Simulation summary

one H2O molecule incorporated in a-InGaZnO4 (intact or as two OH groups), at a site beside a void where it rests at charge 0 as two hydroxyls, with O bonded to Ga at 1.83 Å, Zn at 1.92 Å, and O bonded to Ga at 1.91 Å, In at 2.11 Å by HSE06 (relaxed in HSE06) (remark: a learned potential made the glass; not checked against measurements, and a related check on crystals missed; one site in one model; includes a lasting rearrangement of the glass) -> ΔE(molecule → 2 OH) -0.62 eV